DFT results

Q: What does HSE06 give for the point defect Ce_{Ga} in monoclinic Ga2O3 (4i Wyckoff site, 6 O neighbours, mean distance 2.00 Å) (remark: not checked against measurements)?
A: The ZPL (h⁺ capture at q = 0) is 3.26 eV, the relaxation energy E_rel (hole capture, initial charge 0) is 1.09 eV, the mean phonon energy ħω for hole capture at q = 0 is 73 meV, the Huang–Rhys factor S (lower bound, hole capture, q = 0) is 15.1, the classical barrier for nonradiative hole capture in charge state 0 is 1.08 eV and the Eem (radiative h⁺ capture, initial charge 0) is 2.17 eV.

Q: What does PBE0-D3(BJ)/SMD//B3LYP-D4 with no outer waters give for the aqueous conversion of [Co(C2H5O7P2)(H2O)4]⁻ (octahedral, quartet, ligand bound by 2 phosphoryl O, protonated at alcohol O and phosphoryl O) to [Co(C2H5O7P2)(H2O)3]⁻ (trigonal bipyramidal, quartet, ligand bound by 2 phosphoryl O, protonated at alcohol O and phosphoryl O) (balanced by liquid water; ligand, in any protonation state: 1-hydroxyethane-1,1-diphosphonate) (remark: not checked against measurements)?
A: The ΔG° at 25 °C is 5.1 kJ mol⁻¹.